formula, symmetry, theory, result
MgCrVO4, "Imma, no. 74", r²SCAN+U, EFG tensor eigenvalue Vzz for Mg -0.179 ×10²¹ V/m²; asymmetry parameter of the electric field gradient at Mg 0.20; absolute value of the nuclear quadrupole coupling constant of magnesium 0.860 MHz; highest NQR transition frequency for Mg 0.256 MHz; EFG tensor eigenvalue Vzz for Cr -1.14 ×10²¹ V/m²; asymmetry parameter of the electric field gradient at Cr 0.68
Rh5Zn4Ga, "P4/mmm, no. 123", r2SCAN, ε′(633 nm) 0.02; imaginary relative permittivity (2nk) at 633 nm 13
Na3LiCrSbO6, "C2, no. 5", r²SCAN+U, closest Sb–O contact distance 2.01 Å; closest Cr–O contact distance 2.03 Å; closest Li–O contact distance 2.16 Å; closest Na–O contact distance 2.28 Å
YbMgGa4, P-6m2, r2SCAN, ε′(633 nm) 16; imaginary relative permittivity (2nk) at 633 nm 32
Ni2IrInB, "P4/mmm, no. 123", r2SCAN, interband imaginary permittivity ε″ at 3 eV 7.4; interband imaginary permittivity ε″ at 5 eV 8.0
Ag2ZnGa8, "C2/m, no. 12", r2SCAN, closest Ag–Ga contact distance 2.64 Å; distance between nearest gallium atoms 2.65 Å; closest Zn–Ga contact distance 2.70 Å
Sn3S2I2, "C2/m, no. 12", r²SCAN+rVV10 shifted to the HSE06 gap, principal index of refraction at λ = 589 nm with vibration direction 7° from c 3.50; refractive index for 589 nm light polarised parallel to the b-axis 3.80; n(589 nm) nearly ⊥ bc 3.95
La2MgZnSe5, Cmc21, r2SCAN, energy above hull (E_hull) 17 meV/atom; atomization energy per atom 4.43 eV/atom; crystal density 5.75 g/cc
NbVMnNi9, R3m, r2SCAN, D(EF) 0.39 per eV per atom
CdGaWO5, "C2/c, no. 15", r²SCAN+U, closest Ga–O contact distance 1.82 Å; closest W–O contact distance 1.91 Å; closest Cd–O contact distance 2.20 Å
BaCa2LaRh, "P4/mmm, no. 123", r2SCAN, elastic shear modulus 14.8 GPa; Young's modulus 37.4 GPa; Poisson's coefficient ν 0.27; crystal density 4.02 g/cc; modulus of hydrostatic compression 24.7 GPa; universal elastic anisotropy (AU) 0.60
YScCr2O6, "R3, no. 146", r²SCAN+U, calculated minimum direct band gap 3.16 eV
Ti3Rh2Pd2, "C2/m, no. 12", r2SCAN, closest Ti–Rh contact distance 2.56 Å; closest Ti–Pd contact distance 2.59 Å
Mg3Ir3Cu2B, "P-62m, no. 189", r2SCAN, average Bader volume per Mg atom 5.0 Å³; average Bader volume per Ir atom 21.7 Å³; average Bader volume per Cu atom 16.2 Å³; average Bader volume per B atom 6.7 Å³
Rb2Ag2US4, "C2/m, no. 12", r²SCAN+rVV10, U spin moment magnitude (with SOC) 1.79 μB; total spin magnetic moment with spin-orbit coupling 1.87 μB per formula unit
LaY2SnC, "P4/mmm, no. 123", r2SCAN, spectral width of the indefinite-permittivity range 0.00 eV; mean imaginary part of the interband dielectric function from 800 to 2500 nm 16
Tl2Ni3Se4, "Fmmm, no. 69", r2SCAN, "m*h,b 1.1 mₑ; mh* along a 1.3 mₑ; hole effective mass along [001] 10 mₑ"
Ni2SbSe2, "P6_3/mmc, no. 194", r²SCAN+rVV10, absorption cross section per unit volume of a small sphere in water from 400 to 700 nm 14 μm²/μm³; absorption cross section per unit volume of a small sphere in water from 700 to 1350 nm 5.9 μm²/μm³
SrRhZn, Pnma, r2SCAN, ρλ along the worst axis 28.4 ×10⁻¹⁶ Ω m²
NbCoRhGa, "F-43m, no. 216", r2SCAN, interband imaginary permittivity ε″ at 0.5 eV 0.18; interband imaginary permittivity ε″ at 0.75 eV 2.2; interband imaginary permittivity ε″ at 1 eV 14; interband imaginary permittivity ε″ at 1.25 eV 27; interband imaginary permittivity ε″ at 1.5 eV 24; interband imaginary permittivity ε″ at 2 eV 25
Fr2NaAlSb2, "Ibam, no. 72", r²SCAN+rVV10, mean Bader charge on francium atoms 0.68 e; mean Bader charge on sodium atoms 0.79 e; mean Bader charge on aluminum atoms 1.59 e; mean Bader charge on antimony atoms -1.87 e
PtInBi, "F-43m, no. 216", r2SCAN, interband imaginary permittivity ε″ at 0.5 eV 31; interband imaginary permittivity ε″ at 0.75 eV 36; interband imaginary permittivity ε″ at 1 eV 34; interband imaginary permittivity ε″ at 1.25 eV 27; interband imaginary permittivity ε″ at 1.5 eV 21; interband imaginary permittivity ε″ at 2 eV 22
SrMg2Cd4, "I4/mmm, no. 139", r2SCAN, mean Bader charge on strontium atoms 1.33 e; mean Bader charge on magnesium atoms 1.41 e; mean Bader charge on cadmium atoms -1.04 e
Bi2CdGeO6, "Pbcn, no. 60", r2SCAN, crystal density 7.74 g/cc